Computed values

the gas-phase ion-pair formation e⁻ + ZnBrI → ZnBr⁺ + I⁻ + e⁻ by CCSD(T)//ωB97X-D3(BJ) (remark: not checked against measurements) → thermodynamic energy threshold E_thr at 0 K 8.97 eV
gaseous SiMe2I, name: iododimethylsilicon by binary-encounter-Bethe (BEB) theory on Hartree-Fock orbitals with an ωB97M-V threshold (remark: not checked against measurements) → total ionisation cross section σ_ion for 8 eV electrons 0.0912 Å², total ionisation cross section σ_ion for 10 eV electrons 0.486 Å², total ionisation cross section σ_ion for 12 eV electrons 1.57 Å², total ionisation cross section σ_ion for 15 eV electrons 3.57 Å², total ionisation cross section σ_ion for 20 eV electrons 7.05 Å², total ionisation cross section σ_ion for 30 eV electrons 11.4 Å²
methylated amorphous SiO2 (a model of SiOCH), with 2.8 Si-CH3 and 1.4 OH per nm², carrying the product of O-H* + Ru(EtCp)2 → O-Ru(EtCp)* + EtCpH, reaction Ru(EtCp)* + H2 → RuH(EtCp)* + H* (with that H on an atom that held the fragment), in-plane cell area 1.45 nm² by HSE06-D3(BJ)//r2SCAN+rVV10 (remark: not checked against measurements; one patch of a glass that a learned potential made; the precursor's own reaction is doubtful; the slab may have a lower form) → activation barrier from the adsorbed state 0.94 eV, E_TS relative to the separated reactants 0.40 eV, energy change of reaction from isolated reactants to adsorbed products 0.29 eV
(0001)-oriented β-Si3N4 with 6.0 NH2 and 6.0 NH surface species per nm², band of the rock of NH2 bonded to Si (3 modes per cell) at the reacting site before the step N-H* + Hf(OMe)4 → N-Hf(OMe)3* + MeOH, 1.5 nm² per periodic cell by r2SCAN+rVV10 (remark: such values missed their lab check in r2SCAN+rVV10; less sure, as it couples to atoms that were held) → harmonic vibrational frequency (intensity-weighted average) 890 1/cm, harmonic freq. (deuterated, H → D) 717 1/cm
gaseous Mg(thd)2, name: bis(2,2,6,6-tetramethyl-3,5-heptanedionato)magnesium by ωB97X-D3(BJ) → Hirshfeld charge q(Mg) 0.57 e, Hirshfeld charge on each 2,2,6,6-tetramethyl-3,5-heptanedionato ligand -0.29 e
aqueous cleavage of the Si-O bond of Si(CH3)2-O in the ring Si(CH3)2O(SiH2O)2 (a cluster model of a low-k organosilicate) by F⁻, plus 3 explicit H2O, etchant conc. 1 M, proceeding associatively by r2SCAN-D4/SMD//B3LYP-D4 (remark: this method missed its lab check) → ΔG(separated reactants → reactant complex) at 25 °C 35.3 kJ/mol, G(TS1) − G(separated reactants) for Si–F formation at 25 °C 59.6 kJ/mol, Gibbs free energy of the intermediate (adduct) relative to the separated reactants at 25 °C 53.8 kJ/mol, ΔG‡(TS2) with respect to the separated reactants for Si–O bond scission at 25 °C 62.9 kJ/mol, product-complex free energy at 25 °C, referenced to the free reactants 25.5 kJ/mol
(N2)_i in low-density a-InGaZnO4 (ρ = 4.75 g cm⁻³), next to a void, where at charge 0 it settles as molecular N2, both N atoms lacking metal bonds, Fermi level at the bottom of the conduction band, N2 gas as the reference state by DFT-r2SCAN (remark: a learned potential made the glass; not checked against measurements; without dispersion; one site in one model) → defect formation energy, q = 0 -0.20 eV
rutile-phase TiO2 containing 2 Y in place of Ti and 1 vacant O site per 8 formula units, lowest arrangement found, (110) film clamped to the lattice of SnO2, space group Imm2 by DFT-PBEsol (remark: not checked against measurements; for one orientation of the dopants) → lowest Γ-point optical phonon frequency (23-atom cell, no LO-TO splitting) 56 1/cm, frequency of the highest zone-center optical mode (23 atoms per cell, no LO/TO splitting) 798 1/cm
HfSiO4 in the amorphous state, one Ar atom by transition-state theory on r2SCAN on r2SCAN+rVV10 geometries (remark: not checked against measurements; a learned potential made the glass; uncertain by an order of magnitude or more; a real film may be far more permeable; in some cells the top is approximate, as no saddle converged) → median log10 gas permeability over 5 cells (mol·m⁻¹·s⁻¹·Pa⁻¹, dilute limit, 25 °C) -53.9, median log10 gas permeability over 5 cells (mol·m⁻¹·s⁻¹·Pa⁻¹, dilute limit, 200 °C) -39.3, median log10 gas permeability over 5 cells (mol·m⁻¹·s⁻¹·Pa⁻¹, dilute limit, 400 °C) -31.8, median log10 gas permeability over 5 cells (mol·m⁻¹·s⁻¹·Pa⁻¹, dilute limit, 900 °C) -24.2
aminated m-HfO2(001) (3.8 bridging NH2, 3.8 bridging OH per nm²) with adsorbed AlCl3, molecular adsorption, coverage 0.95 nm⁻² by HSE06-D3//r2SCAN+rVV10 (remark: not checked against measurements; counts from the monomer, though the vapour can be largely dimers; the surface is metastable, as it has a lower form) → adsorbate binding energy E_b (more negative = stronger binding) -2.80 eV
Pca2_1 ZrO2:(Y,Si) with 6.25% Y and 3.12% Si on the cation sublattice and 1.56% charge-compensating V_O on the O sublattice, zero external stress, one Zr29Y2SiO63 SQS supercell, one domain, index 1 for the long axis and 3 for the polar axis, pointing along P relative to fluorite by DFT-PBEsol (remark: not checked against measurements) → stiffness coefficient C44 65 GPa, stiffness coefficient C55 62 GPa, stiffness coefficient C66 98 GPa
Si0.5Ge0.5(100)-(2×1) with the dangling bond of each dimer atom saturated by one H, reaction Si-H* + BCl3 → Si-Cl* + BHCl2, 1.22 nm² periodic slab, gas held at 10 Pa by transition-state theory on rev-vdW-DF2//r2SCAN+rVV10 (remark: this method missed its lab check on sticking probabilities; one random arrangement of the alloy; with estimated vibrations) → common logarithm of the net per-site reaction rate in s⁻¹ at 150 °C, competition from other reactions ignored -3.8, common logarithm of the net per-site reaction rate in s⁻¹ at 250 °C, competition from other reactions ignored -3.0, common logarithm of the net per-site reaction rate in s⁻¹ at 350 °C, competition from other reactions ignored -2.5, common logarithm of the net per-site reaction rate in s⁻¹ at 450 °C, competition from other reactions ignored -2.0